Simulation summary

With r2SCAN+rVV10, we obtain for amorphous InGeSbTe (atomic ratio In:Ge:Sb:Te = 16:14:17:53) (remark: a learned potential made the glass) a dens. of 5.791 g cm⁻³, a Young's modulus of 24.6 GPa, an average atomic coordination of 3.00, an average bond length d<sub>avg</sub> of 2.848 Å and a ΔE<sub>form</sub> of -0.0885 eV/atom.

Calculations on amorphous In47Zn27W16Ga10 oxide with r2SCAN (remark: a learned potential made the glass) yield a dielectric constant κ (static) of 16.4.